| compound | symmetry | functional | result |
|---|---|---|---|
| tetragonal TcBe3 | P4/mmm, tetragonal | r²SCAN | volume 10 Å³ per atom |
| tetragonal ScTaO4 | I4_1md, tetragonal | r²SCAN | density 6.76 g/cm³; energy above competing phases 28 meV/atom; cohesive energy 7.34 eV/atom |